Computed values

At the GGA-PBEsol level, Zr2OsCo (space group R-3m) (remark: not the ground state) shows a density of states within about 0.4 eV of the Fermi level of 0.661 states/eV per atom and a largest spin moment on one atom of 0.875 μB.
At the DFT-LDA level, Ni2SnSb (space group Amm2) (remark: doubtful) shows a density of states within about 0.4 eV of the Fermi level of 0.492 states/eV per atom.
At the HSE level, In2GaAs3 (space group C2/m) (-2% biaxial strain in the (001) plane) shows a density of states within about 0.4 eV of the Fermi level of 0.255 states/eV per atom.
At the HSE level, orthorhombic W4Cr3ReSn4 (space group Amm2) shows a density of states within about 0.4 eV of the Fermi level of 0.351 states/eV per atom.
At the r²SCAN level, orthorhombic Fe3Ir3Co8 (space group Cmmm) (-1.5% [010] uniaxial strain) shows a density of states within about 0.4 eV of the Fermi level of 0.752 states/eV per atom, a spin polarisation near the Fermi level of -48.58 % and a largest spin moment on one atom of 3.124 μB.
According to optB88-vdW, Hf3NbO8 (space group Cmmm) has a density of states within about 0.4 eV of the Fermi level of 0.409 states/eV per atom.
At the r2SCAN+D3(BJ) level, trigonal V2Pt3S6Se4 (space group P3m1) shows a density of states within about 0.4 eV of the Fermi level of 0.360 states/eV per atom, a spin polarisation near the Fermi level of 70.00 % and a largest spin moment on one atom of 1.454 μB.
At the GGA-PBEsol level, monoclinic La6SbBi5 (space group C2/m) (-0.75% [100] uniaxial strain) shows a density of states within about 0.4 eV of the Fermi level of 0.214 states/eV per atom, an energy relative to the unstrained cell of 0.345 meV/atom and a uniaxial stress, positive in tension of -0.401 GPa.
At the AM05 level, hexagonal ScAuAl (space group P-62c) (biaxially strained by -1.6% in the (10-10) plane) shows a density of states within about 0.4 eV of the Fermi level of 0.433 states/eV per atom.
At the GGA-PBEsol level, trigonal In5GaN3As3 (space group P3m1) (under 20 GPa) shows a density of states within about 0.4 eV of the Fermi level of 0.272 states/eV per atom.
According to rev-vdW-DF2, La4Zn4Al3In (space group Pm) (-2.25% uniaxial strain along [100], other dimensions held) has a density of states within about 0.4 eV of the Fermi level of 0.606 states/eV per atom.
At the HSE06+D3(BJ) level, triclinic AgSb2F12 (space group P-1) shows a density of states within about 0.4 eV of the Fermi level of 0.164 states/eV per atom.
At the HSE level, orthorhombic Nb3Ru5Ni4 (space group Pmmm) (biaxially strained by -3% in the (100) plane) shows a density of states within about 0.4 eV of the Fermi level of 0.509 states/eV per atom, an energy relative to the unstrained cell of 33.65 meV/atom and a mean in-plane stress, positive in tension of -14.46 GPa.
According to GGA-PBEsol, monoclinic Ag3InGa2Se6 (space group C2/m) has a density of states within about 0.4 eV of the Fermi level of 0.351 states/eV per atom.
According to GGA-PBEsol, monoclinic CuAgBiF8 (space group Cm) (-2.25% [100] uniaxial strain) has a density of states within about 0.4 eV of the Fermi level of 0.365 states/eV per atom, a spin polarisation near the Fermi level of -11.08 %, a largest spin moment on one atom of 0.653 μB, an energy relative to the unstrained cell of 1.064 meV/atom and a uniaxial stress, positive in tension of -0.614 GPa.
According to GGA-PBEsol, tetragonal Sn2CrTe2F2 (space group P-4m2) (remark: not the ground state) has a density of states within about 0.4 eV of the Fermi level of 0.536 states/eV per atom and a largest spin moment on one atom of 3.408 μB.
At the GGA-PBEsol level, Fe2Co4AlGa (space group P4/nmm) shows a density of states within about 0.4 eV of the Fermi level of 0.503 states/eV per atom, a spin polarisation near the Fermi level of -13.16 % and a largest spin moment on one atom of 2.725 μB.
According to DFT-LDA, monoclinic Pd8SbP2 (space group C2/m) (biaxially strained by +1.5% in the (100) plane) has a density of states within about 0.4 eV of the Fermi level of 0.416 states/eV per atom.
At the HSE level, tetragonal MnNi2In3 (space group P4/mmm) shows a density of states within about 0.4 eV of the Fermi level of 0.296 states/eV per atom and a largest spin moment on one atom of 4.382 μB.
At the GGA-PBEsol level, hexagonal Hf2RuAl3 (space group P6_3/mmc) (+1.2% [11-20] uniaxial strain) shows a density of states within about 0.4 eV of the Fermi level of 0.761 states/eV per atom, an energy relative to the unstrained cell of 1.426 meV/atom and a uniaxial stress, positive in tension of 2.353 GPa.
According to r²SCAN, trigonal Sr2AgHgBi2 (space group P3m1) has a density of states within about 0.4 eV of the Fermi level of 0.221 states/eV per atom.
At the GGA-PBEsol level, pyrite IrO2 (under 10 GPa) shows a density of states within about 0.4 eV of the Fermi level of 0.596 states/eV per atom.
According to GFN1-xTB (tight binding), rhombohedral ordered Ge0.875Si0.125C (space group R3m) (under 0.5 GPa) has a density of states within about 0.4 eV of the Fermi level of 0.190 states/eV per atom.
At the r2SCAN+rVV10 level, monoclinic PbAs (space group C2/m) (-1.5% [001] uniaxial strain) shows a density of states within about 0.4 eV of the Fermi level of 0.182 states/eV per atom, an energy relative to the unstrained cell of 1.201 meV/atom and a uniaxial stress, positive in tension of -0.902 GPa.
At the r²SCAN level, monoclinic ZrTi6C2N5 (space group Cm) shows a density of states within about 0.4 eV of the Fermi level of 0.337 states/eV per atom.
At the GGA-PBEsol level, Fe12NiPd3 (space group Pm-3m) (on the lattice of Fe12Co3Ni) shows a density of states within about 0.4 eV of the Fermi level of 1.150 states/eV per atom, a spin polarisation near the Fermi level of -44.66 % and a largest spin moment on one atom of 2.667 μB.
At the r²SCAN level, tetragonal MnCuCo4Sn2 (space group P4/mmm) (biaxially strained by +1.5% in the (001) plane) (remark: doubtful: it relaxed to a cell whose proportions differ from the given one's by over 8%) shows a density of states within about 0.4 eV of the Fermi level of 0.632 states/eV per atom, a spin polarisation near the Fermi level of -29.95 %, a largest spin moment on one atom of 3.570 μB, an energy relative to the unstrained cell of 2.924 meV/atom and a mean in-plane stress, positive in tension of 2.437 GPa.
According to HSE, Hf2CoNiSi2Ge2 (space group P1) (P1 order with 38% unlike pairs) has a density of states within about 0.4 eV of the Fermi level of 0.276 states/eV per atom.
According to HSE, MnNi14Sn (space group P4/mmm) has a density of states within about 0.4 eV of the Fermi level of 0.385 states/eV per atom, a spin polarisation near the Fermi level of -41.42 % and a largest spin moment on one atom of 4.019 μB.
At the r²SCAN level, monoclinic Ag5Au7Sb4O16 (space group P2) shows a density of states within about 0.4 eV of the Fermi level of 0.151 states/eV per atom.
At the AM05 level, monoclinic Cu2SiSe3 (space group Cm) (Cm atomic arrangement with 50% mixed pairs) shows a density of states within about 0.4 eV of the Fermi level of 0.279 states/eV per atom.
According to HSE, Y5HfZn6 (space group Immm) has a density of states within about 0.4 eV of the Fermi level of 0.609 states/eV per atom.